Computed values

Crystal  Symmetry  Case  Functional  Remark  Result
stannite-type CuZn<sub>2</sub>InS<sub>4</sub>  -  point defect Cd<sub>Zn</sub>, 6.25% Cd  DFT (LDA)  -  calculated largest E<sub>g</sub> near the Fermi energy 0.560 eV; calculated energy of the lowest unoccupied state relative to the highest occupied state 0.560 eV
Sc<sub>2</sub>Ta<sub>5</sub>VRu<sub>8</sub>  I4/mmm  -  PET-OMat-S (machine-learned potential)  -  speed of sound (shear waves, polycrystal) 2.533 km/s; Debye temperature from elastic wave velocities 337.7 K
Rb<sub>2</sub>NaMnF<sub>6</sub>  I4/mmm  (100) facet, 11.7 Å film  hybrid DFT (HSE06)  -  net magnetization 0.40 μB per atom
TaWAu  P4/nmm  -  DFT-PBEsol  -  lowest Γ-point phonon frequency excluding acoustic modes (imaginary reported as negative) 82.56 cm-1
PbCN<sub>2</sub>  Pnma  two-dimensional (2D) nanosheet, 1 layer  TPSS  -  CBM depth below vacuum 2.06 eV
Cs<sub>2</sub>MgBr<sub>2</sub>Cl<sub>2</sub>  I4/mmm  -  MACE-MPA-0+D3(BJ) (machine-learned potential)  -  V/N 33.3 Å³ per atom
Co6Pd  I4/mmm  (100) surface, 6.3 Å film  r2SCAN+rVV10  -  density of states within about 0.2 eV of the Fermi energy 0.889 states/eV per atom; electron spin polarization in an energy window around E<sub>F</sub> -71.06 %; largest local magnetic moment (spin contribution) 2.127 μB
AuCu<sub>4</sub>  C2/m  neutral point defect Au<sub>Cu</sub>, 30-atom cell, Au-rich  DFT (r2SCAN)  -  ΔE<sub>f</sub> 0.10 eV
Sc<sub>4</sub>AgCu<sub>2</sub>Zn  R-3m  -  BEEF-vdW  -  density of states within about 0.4 eV of the Fermi energy 0.961 states/eV per atom
SrLa<sub>2</sub>Cu<sub>6</sub>  P6/mmm  (10-10) facet, 19.1 Å film  r2SCAN+SOC  doubtful: it includes the strain energy of another functional's geometry  specific surface energy 1.20 J/m²
Ba<sub>5</sub>NbN<sub>4</sub>F<sub>2</sub>  Amm2  point defect O<sub>N</sub> (4-fold site), 1 in 16  DFT (r2SCAN)  -  density of states within about 0.4 eV of the Fermi energy 0.206 states/eV per atom
Zr5TaZn4  P4/mmm  -  DFT-PBEsol  -  density of states within about 0.2 eV of the Fermi energy 0.691 states/eV per atom; isotropic shear modulus μ (Hill approximation) 36.28 GPa; Hill-averaged Young's modulus 98.82 GPa; second-order elastic constant C<sub>11</sub> 140.4 GPa; second-order elastic constant C<sub>12</sub> 122.7 GPa; second-order elastic constant C<sub>13</sub> 102.8 GPa
BaCuN  P-1  neutral N vacancy (site 2 of 2), 36-atom cell, from the pure elements  hybrid DFT (HSE06)  -  ΔE<sub>f</sub> 1.78 eV
MgAg<sub>8</sub>Sn<sub>2</sub>  C2/m  (001) facet, 12.7 Å film  DFT (r2SCAN)  -  average nearest-neighbour interatomic distance 2.859 Å; slab thickness between the outermost nuclei 11.65 Å; smallest interatomic separation 2.736 Å
TiTaCu  P4/nmm  (100) facet, 4.8 Å film  EAM (force field)  -  specific surface energy 1.87 J/m²
In<sub>2</sub>Al<sub>5</sub>GaTeSe<sub>3</sub>S<sub>4</sub>  Cm  -  r2SCAN+D3(BJ)  -  ΔH<sub>f</sub> -0.78 eV/atom